Calculated properties

compound; case; theory; remark; result
gaseous Hf(iPr)3; name: triisopropylhafnium; ωB97M-V//ωB97X-D3(BJ); not checked against measurements; AEA 0.43 eV
gaseous HfH3; name: hafnium trihydride; B2GP-PLYP-D3(BJ)//ωB97X-D3(BJ); "not checked against measurements; a ground state's spin is unsure"; "AEA 0.49 eV; vertical photodetachment energy of the anion 0.47 eV"
gaseous ZnEt(OH); name: ethyl(hydroxo)zinc; B2GP-PLYP-D3(BJ)//ωB97X-D3(BJ); "not checked against measurements; the ion is at best metastable"; "AEA -0.22 eV; vertical photodetachment energy of the anion 0.35 eV"
gaseous SiH(NMe2); name: (dimethylamido)hydridosilicon; PBE0-D3(BJ)//ωB97X-D3(BJ); "not checked against measurements; more diffuse functions might bind the anion more; the ion is at best metastable"; "AEA 0.19 eV; vertical photodetachment energy of the anion 0.34 eV"
gaseous CH2FCF3; name: 1,1,1,2-tetrafluoroethane; r²SCAN-D4//ωB97X-D3(BJ); "not checked against measurements; the ion is at best metastable"; "adiabatic electron affinity (AEA) with a strongly stretched anion geometry -0.31 eV; vertical detachment energy of the anion (strongly elongated geometry) 2.70 eV"
gaseous AlMe2(OEt); name: ethoxodimethylaluminium; ωB97M-V//ωB97X-D3(BJ); "not checked against measurements; the ion is at best metastable"; "AEA -0.19 eV; vertical photodetachment energy of the anion 0.60 eV"
gaseous TeHCl; name: chlorohydridotellurium; r²SCAN-D4//ωB97X-D3(BJ); this method's mean absolute error is over its lab check's limit; AEA 1.84 eV
gaseous Rh(Me-amd)(cod); name: (1,5-cyclooctadiene)(N,N'-dimethylacetamidinato)rhodium; B2GP-PLYP-D3(BJ)//ωB97X-D3(BJ); "not checked against measurements; the ion is at best metastable"; "AEA -0.33 eV; vertical photodetachment energy of the anion 0.57 eV"
gaseous Si(nBu)Cl2; name: butyldichlorosilicon; CCSD(T)//ωB97X-D3(BJ); -; AEA 2.27 eV
gaseous Zr(MeCp)2Me; name: methylbis(methylcyclopentadienyl)zirconium; ωB97M-V//ωB97X-D3(BJ); "not checked against measurements; a ground state's spin is unsure"; "AEA 0.19 eV; vertical photodetachment energy of the anion 0.26 eV"
gaseous Ta(NEt2)3; name: tris(diethylamido)tantalum; PBE0-D3(BJ)//ωB97X-D3(BJ); "not checked against measurements; more diffuse functions might bind the anion more; the ion is at best metastable"; "AEA -0.03 eV; vertical photodetachment energy of the anion 0.13 eV"
gaseous Hf(OMe)4; name: tetramethoxohafnium; ωB97M-V//ωB97X-D3(BJ); "not checked against measurements; the ion is at best metastable"; "AEA -0.78 eV; vertical photodetachment energy of the anion 1.05 eV"
gaseous Si(CH2Ph)Cl2; name: (benzyl)dichlorosilicon; ωB97M-V//ωB97X-D3(BJ); not checked against measurements; AEA 2.52 eV
gaseous Ni(CO)2(thf); name: dicarbonyl(tetrahydrofuran)nickel; B2GP-PLYP-D3(BJ)//ωB97X-D3(BJ); "not checked against measurements; the double hybrid and the other functionals disagree; spin-contaminated"; "EA (adiabatic, anion made up of loosely associated fragments) -2.15 eV; VDE (fragmented anion, loosely held together) -0.90 eV"
gaseous AcOMe; name: methyl acetate; CCSD(T)//ωB97X-D3(BJ); "not checked against measurements; the ion is at best metastable"; "EA (adiabatic, anion made up of loosely associated fragments) -0.30 eV; VDE (fragmented anion, loosely held together) 3.89 eV"
gaseous NbMe; name: methylniobium; CCSD(T)//ωB97X-D3(BJ); "not checked against measurements; a ground state's spin is unsure"; "AEA 0.81 eV; vertical photodetachment energy of the anion 0.81 eV"
gaseous SiH2(CF3); name: dihydrido(trifluoromethyl)silicon; B2GP-PLYP-D3(BJ)//ωB97X-D3(BJ); -; AEA 2.11 eV
gaseous HfCpMe3; name: (cyclopentadienyl)trimethylhafnium; PBE0-D3(BJ)//ωB97X-D3(BJ); "not checked against measurements; the ion is at best metastable"; "AEA -0.25 eV; vertical photodetachment energy of the anion 0.38 eV"
gaseous SbMe2(NHMe); name: dimethyl(methylamido)antimony; PBE0-D3(BJ)//ωB97X-D3(BJ); "not checked against measurements; the ion is at best metastable"; "AEA -0.64 eV; vertical photodetachment energy of the anion 0.57 eV"
gaseous iBu; name: isobutyl radical; CCSD(T)//ωB97X-D3(BJ); -; AEA 0.10 eV
gaseous B(CF3)2; name: bis(trifluoromethyl)boron; B2GP-PLYP-D3(BJ)//ωB97X-D3(BJ); "not checked against measurements; a ground state's spin is unsure"; "AEA 2.07 eV; vertical photodetachment energy of the anion 2.45 eV"
gaseous Ru(acac)(CO); name: (acetylacetonato)(carbonyl)ruthenium; B2GP-PLYP-D3(BJ)//ωB97X-D3(BJ); "not checked against measurements; a ground state's spin is unsure"; AEA 1.43 eV
gaseous N2O; name: nitrous oxide; CCSD(T)//ωB97X-D3(BJ); the ion is at best metastable; AEA -0.14 eV
gaseous HSO2; name: hydridodioxosulfur; r²SCAN-D4//ωB97X-D3(BJ); this method's mean absolute error is over its lab check's limit; AEA 2.31 eV
gaseous HfCp2H; name: bis(cyclopentadienyl)hydridohafnium; ωB97M-V//ωB97X-D3(BJ); "not checked against measurements; a ground state's spin is unsure; more diffuse functions might bind the anion more"; "AEA 0.10 eV; vertical photodetachment energy of the anion 0.14 eV"
gaseous Ni(EtCp); name: (ethylcyclopentadienyl)nickel; ωB97M-V//ωB97X-D3(BJ); "not checked against measurements; a ground state's spin is unsure"; "AEA 0.59 eV; vertical photodetachment energy of the anion 0.79 eV"
gaseous FeI2(CO)2; name: dicarbonyldiiodoiron; B2GP-PLYP-D3(BJ)//ωB97X-D3(BJ); "not checked against measurements; a ground state's spin is unsure; spin-contaminated"; AEA 2.82 eV
gaseous Si(NH2)(OMe); name: amido(methoxo)silicon; CCSD(T)//ωB97X-D3(BJ); "not checked against measurements; more diffuse functions might bind the anion more; the ion is at best metastable"; "AEA -0.52 eV; vertical photodetachment energy of the anion 0.25 eV"
gaseous TiCp(NMe2); name: (cyclopentadienyl)(dimethylamido)titanium; ωB97M-V//ωB97X-D3(BJ); "not checked against measurements; a ground state's spin is unsure; more diffuse functions might bind the anion more"; "AEA 0.02 eV; vertical photodetachment energy of the anion 0.07 eV"
gaseous Bi(NH2)3; name: triamidobismuth; ωB97M-V//ωB97X-D3(BJ); "not checked against measurements; the ion is at best metastable; a dipole-bound anion wouldn't show in this basis"; AEA -0.04 eV
gaseous MoMe(CO); name: carbonyl(methyl)molybdenum; ωB97M-V//ωB97X-D3(BJ); "not checked against measurements; a ground state's spin is unsure"; "AEA 0.80 eV; vertical photodetachment energy of the anion 1.12 eV"
gaseous Ta(NEt)I2; name: (ethylimido)diiodotantalum; ωB97M-V//ωB97X-D3(BJ); "not checked against measurements; a ground state's spin is unsure"; AEA 1.61 eV